DFT results

DFT (r2SCAN) predicts that MgHfAs2 (R-3m, rhombohedral) has an atomic volume of 21 Å^3/atom.